Calculated properties

gaseous Sn(OEt)4, name: tetraethoxotin
functional: G0W0@ωB97X-D3(BJ)//ωB97X-D3(BJ)
remark: not checked against measurements
binding energy of occupied level 8 (counted from the highest, with levels of like energy grouped): 14.4 eV
binding energy of occupied level 9 (counted from the highest, with levels of like energy grouped): 14.6 eV
binding energy of occupied level 10 (counted from the highest, with levels of like energy grouped): 15.3 eV
binding energy of occupied level 11 (counted from the highest, with levels of like energy grouped): 15.5 eV
binding energy of occupied level 12 (counted from the highest, with levels of like energy grouped): 16.1 eV
binding energy of occupied level 13 (counted from the highest, with levels of like energy grouped): 16.4 eV

gaseous SnFBr, name: bromofluorotin
functional: G0W0@ωB97X-D3(BJ)//ωB97X-D3(BJ)
remark: not checked against measurements
binding energy of occupied level 8 (counted from the highest, with levels of like energy grouped): 34.9 eV